First-principles data

Calculations on Sr2LuSbO6 in C2/m (at the lattice parameters of Sr2LuBiO6) with DFT (r2SCAN) (remark: without LO-TO splitting) yield a highest-frequency Γ mode without LO–TO splitting of 707 1/cm.
Calculations on Na2CdCl4 in Cmmm with DFT (LDA) yield a theoretical direct band gap of 4.024 eV.
Calculations on LiGeSb in P6_3mc with hybrid DFT (HSE06) yield a theoretical VBM–CBM gap of 0.00 eV.
Calculations on ordered LiGaS1.5Se0.5 in C2 with hybrid DFT (HSE06) yield a theoretical direct band gap of 3.885 eV.
Calculations on cesium potassium zirconium fluoride (CsKZrF6) in P312 with DFT-PBEsol yield an electron effective mass m* of 0.63 m0.
With PET-MAD-S 1.6 (machine-learned potential), we obtain for CsBrCl2 (cesium dichlorobromide) in R-3m a frequency of the lowest Γ-point optical mode (negative values denote imaginary frequencies) of 56.49 1/cm.
Calculations on magnesium platinum aluminum germanide (Mg3PtAl3Ge2) in P-62m with DFT (r2SCAN) yield an intrinsic resistivity at 300 K of 12.9 uOhm cm.
Calculations on barium platinum silicide (BaPtSi3) in I4mm with hybrid DFT (HSE06) yield a mean atomic volume of 19.4 Å³ per atom.